Within HSE06 on r2SCAN geometries, a Ga atom (bonded to 5 O at 1.84 to 2.13 Å) in amorphous InGaZnO4 with a low mass density of 5.24 g cm⁻³ (defect-free, quenched sample 2) (remark: such values missed their lab check; a learned potential made the glass) is found to have a C_Q(⁷¹Ga) of -20.3 MHz.